Computed values

Q: What does DFT (PBE) give for the (110) surface of Mo6C5 (C2/m) (13.3 Å film)?
A: The theoretical E_gap is 0.0 eV.

Q: What does DFT-LDA give for N substituting for C (4-fold site) in InAl3C3 (P-6m2) (1 in 12) (remark: doubtful: it includes the strain energy of another functional's geometry)?
A: The ΔE_sub is -3.6 eV.

Q: What does DFT (PBE) give for the (110) Heusler Ni2MnSn surface (6.4 Å thick layer)?
A: The γ_surf is 1.2 J/m^2.

Q: What does DFT (PBE) give for the (110) surface of Fe2CoNiB2 (iron cobalt nickel boride) (Fmm2, no. 42) (7.2 Å thick layer)?
A: The average nearest-neighbor distance ⟨d_NN⟩ is 2.035 Å, the film thickness (nucleus to nucleus) is 6.416 Å and the closest atom–atom distance is 1.916 Å.

Q: What does r2SCAN+rVV10 give for a free-standing 2D crystal of SiC (P-6m2, no. 187) (3-layer-thick film)?
A: The ionization potential is 5.3 eV.
As measured, SiC (phase not stated) has an ionisation energy of 6.46 eV (p-type; sum of electron affinity and band gap).

Task: estimate the MACE-MPA-0 (machine-learned potential) result for the neutral O vacancy in tetragonal gamma-LiAlO2 (32-site supercell, all Δμ = 0 relative to the elemental phases).
Answer: formation energy 6.8 eV

Task: estimate the DFT (PBE) result for PdAuSn8 (C222) (remark: doubtful).
Answer: mean density of states in a window of roughly ±0.2 eV centred on E_F 0.408 states/eV per atom

Q: What does DFT (PBE) give for the (010) surface of CaSb2 (calcium antimonide) (P2_1/m, no. 11) (10.7 Å thick layer)?
A: The mean density of states in a window of roughly ±0.2 eV centred on E_F is 0.611 states/eV per atom.